First-principles data

[RPBE//rev-vdW-DF2] step in which adsorbed Rh(CH2CHCH2)3 and adsorbed O react to give adsorbed Rh(CH2CHCH2)2 and adsorbed CH2CH(CH2)O on Rh(211) (remark: this method puts whole depositions too far uphill): reaction energy with each species adsorbed separately = 0.12 eV
[r2SCAN on r2SCAN+rVV10 geometries] (0001)-oriented α-Al2O3 with its surface hydroxylated to 15.3 bridging OH per nm², surface O atom (bonded to H and 2 Al, and to Br of the adsorbate; donating 2 H bonds to O; 0.1 Å above the adsorbate-free surface's top heavy atom) beside intact adsorbed BrF3, θ = 0.73 nm⁻²: O Bader charge (ground state) = -1.35 e, final-state Bader charge of O, including the core-hole charge = -0.91 e
[RPBE//rev-vdW-DF2] reaction CN* → C* + N* on Ir(111) precovered with 7.8 CH per nm², in-plane cell area 1.03 nm² (remark: the barrier may be too high, as the path starts above the reactants' lowest state): transition-state energy relative to the adsorbed reactant = 3.40 eV, reverse activation energy relative to the separately adsorbed products = 1.93 eV, ETS(covered) − ETS(clean), both relative to the gas phase = 1.58 eV
[PBE0-D3(BJ)//ωB97X-D3(BJ)] gaseous Te(SiMe3), name: (trimethylsilyl)tellurium (remark: not checked against measurements): vertical IP = 8.08 eV, first adiabatic ionization energy = 7.88 eV, electron affinity (vertical) = 1.97 eV, EA_adiab = 2.12 eV, first VDE of the corresponding monoanion = 2.28 eV
[DFT (PBEsol)] a 6-atom In cluster on Mo(110), lowest form found, unreacted with the surface (remark: the same calculation in r2SCAN+rVV10 missed its lab check; a larger cell may hold a lower, longer shape): binding energy per atom relative to isolated adatoms (positive = bound) = 0.23 eV, energy cost of splitting off one atom as an isolated adatom = 0.29 eV, Eb = (E_slab + n E_atom − E_cluster/slab)/n = 3.58 eV, E_frag (4 + 2 atoms, fragments adsorbed) = 0.30 eV, E_frag (3 + 3 atoms, fragments adsorbed) = 0.41 eV
[HSE06 ΔSCF on r2SCAN+rVV10 geometries] clean Ge(100)-p(2×2) with buckled dimers, F atom (bonded to Ge of the surface) of reacted NF3 (split into F2N (on Ge) and F (on Ge)), θ = 0.78 nm⁻² (remark: other products may be lower): F 1s binding energy (referenced to the vacuum level of the adsorbate-free surface, calibrated to one measured line) = 688.79 eV
[HSE06 hybrid DFT] HZO in Cmmm, phosphorus substituting for oxygen, occupying the 4g lattice site, which has 1 hafnium and 2 zirconium nearest neighbours at 2.10 Å on average: dNN(P–O) at q = +5 = 1.57 Å, off-center distance of the P dopant, charge state +5 = 1.74 Å, dNN(P–O) at q = +3 = 1.64 Å, off-center distance of the P dopant, charge state +3 = 1.66 Å, dNN(P–Hf) at q = -1 = 2.43 Å, off-center distance of the P dopant, charge state -1 = 0.78 Å
[HSE06 hybrid DFT] interstitial H near the interface of SiO2 on Si(001) under 1.5% biaxial tension, 0.4 Å into the amorphous SiO2 from interface 1, bonded to 1 Si at charge +1, bonded to 1 H at charge -1, Fermi level at the VBM of Si, against H2 molecules (remark: one site in one model; includes a wider rearrangement of the stack; not checked against measurements): defect formation energy E_f for q = +1 = -0.08 eV
[PBE0-D3(BJ)//ωB97X-D3(BJ)] gaseous NbFCl⁺, triplet, cation of: chlorofluoroniobium (remark: the singlet is spin-contaminated, so the true gap is probably about twice this): E(singlet) − E(triplet) = 0.29 eV
[harmonic transition-state theory on optB88-vdW//rev-vdW-DF2] the reaction SiH3N(CH3)2* → SiH2N(CH3)2* + H* on Si-terminated TiSi(210) (axes b < c < a) (remark: the same calculation in rev-vdW-DF2 missed its lab check on barriers): log10 of the forward rate constant in s⁻¹ at 200 °C = 12.9, log10 of the forward rate constant in s⁻¹ at 300 °C = 13.0, log10 of the forward rate constant in s⁻¹ at 400 °C = 13.1, common logarithm of the rate constant of the back reaction in s⁻¹ per site, at 300 °C and unit coverages = 11.0, log10 of the fraction of gas-phase collisions with the surface that lead to reaction at 300 °C = 0.0
[RPBE + harmonic transition-state theory on rescaled r2SCAN geometries and vibrations] PtAl2 in Fm-3m, F migration by the interstitial mechanism (remark: not checked against measurements; a lower, broken-up form of the interstitial isn't counted; one hop wasn't confirmed by a DFT saddle, so a barrier may be higher; in at least one functional the barrier is too small to resolve): log10 of the diffusion coefficient in m²/s at 100 °C = -8.9, log10 of the diffusion coefficient in m²/s at 400 °C = -8.2, log10 of the diffusion coefficient in m²/s at 800 °C = -7.8, Arrhenius activation energy Ea of diffusion at 400 °C = 0.11 eV, log10 D0 (D0 in m²/s, T = 400 °C) = -7.3
[r2SCAN meta-GGA] AuAl2 in Fm-3m, fluorite-type structure, in tension along [111], other stresses relaxed: d(Au–Al) of the most stretched bond at tensile strain ε = 27.5% = 3.180 Å
[HSE06 on r2SCAN geometries] amorphous In-Ga-O with In:Ga = 1:1, O atom (bonded to 1 In and 2 Ga at 1.85 to 2.09 Å) (the lower in coupling of 2 such), non-defective cell, melt-quench realization 4 (remark: such values missed their lab check; a learned potential made the glass): ¹⁷O quadrupole coupling C_Q (eQV_zz/h) = 5.09 MHz
[HSE06 (partly with r2SCAN force constants) + T-matrix and Boltzmann transport] carbon in Fd-3m, palladium on a lattice site, +2 charge state, 1 × 10²⁰ defects per cm³, excluding phonon scattering by free carriers (remark: the same calculation in r2SCAN missed its lab check on dopants that give free carriers; from a small supercell, whose images affect the defect strongly): kL (T = 300 K, boundary scattering length 20 nm) = 64.6 W m⁻¹ K⁻¹, kL (T = 300 K, boundary scattering length 100 nm) = 181 W m⁻¹ K⁻¹, kL (T = 300 K, boundary scattering length 1000 nm) = 363 W m⁻¹ K⁻¹
[r2SCAN on HSE06 geometries] m-zirconia, lanthanum substituting for zirconium, charge 0, spin 1/2, about C1 symmetry, nucleus: Zr with 7 O at 2.03 to 2.47 Å, 2.05 Å from the atom with the most spin (remark: a lower, rearranged state exists): ⁹¹Zr nuclear quadrupole coupling constant (NQCC) = 28.6 MHz, local spin population from Voronoi analysis = -0.014 electrons
[DFT (PBEsol)] Y3Cu4Sn4 in Immm, relaxed using the r2SCAN functional, a the shortest axis and c the longest: a-axis ρ₀λ figure of merit in the constant-mean-free-path approximation = 23.7 ×10⁻¹⁶ Ω m², ρ₀λ product along b (constant mean free path approximation) = 35.1 ×10⁻¹⁶ Ω m², (ρ₀λ)_c, constant mean free path = 49.3 ×10⁻¹⁶ Ω m², resistivity-mean free path product ρλ in the constant-λ approximation (from the orientationally averaged conductivity) = 32.9 ×10⁻¹⁶ Ω m²